Simulation summary

* Co₈W (space group I4/mmm, no. 139): PET-OMat-S (machine-learned potential) shear modulus (Hill average) 100.4 GPa, Young's modulus (Hill average) 254.2 GPa, elastic constant C11 349.9 GPa, elastic constant C12 48.56 GPa, elastic constant C13 144.2 GPa, elastic constant C33 260.1 GPa
* Pb6SSeTe4 (space group P3m1): vdW-DF-cx hole mass (harmonic mean over directions) 0.155 m_e
* IrRhAgGa (space group F-43m), on the lattice of IrRhZnGa: r2SCAN density of states within about 0.2 eV of the Fermi level 0.842 states/eV per atom, mean Fermi velocity 4.196 10⁵ m/s
* CdMgTe₂ (space group Cm, no. 8): revPBE0 theoretical band gap 2.99 eV